With DFT-PBE, we obtain for substitutional As on the Si site (site 2 of 2) in orthorhombic TaTi3Si4 (Pmmm, no. 47) (As doping level: 6.25%) a lattice parameter a of 3.599 angstrom, a cell parameter along the b axis of 4.499 angstrom, a c lattice constant of 7.511 angstrom, a ⟨dNN⟩ (dopant site, 12-fold coordination) of 2.868 angstrom and a relative change in volume per atom of 1.248 %.

Calculations on a neutral Cl vacancy (site 1 of 2) in a sheet of Zr4N4Cl3Br (36-atom cell) with r²SCAN+D3(BJ) yield a net spin magnetic moment per cell of 1 Bohr magnetons and a largest single-site spin moment (m_max) of 0.075 Bohr magnetons.

Calculations on an isolated sheet of monoclinic ordered BiSbSe0.5Te2.5 (Cm, no. 8) (1 ML) with HSE06@PBE yield a theoretical band-gap energy of 1.10 eV.

Calculations on substitutional Sb on the Si site (site 2 of 5) in trigonal silicon carbide (P3m1, no. 156) (1 out of 20) with DFT-PBE (remark: doubtful: it includes the strain energy of another functional's geometry) yield a substitution energy of 4.68 eV.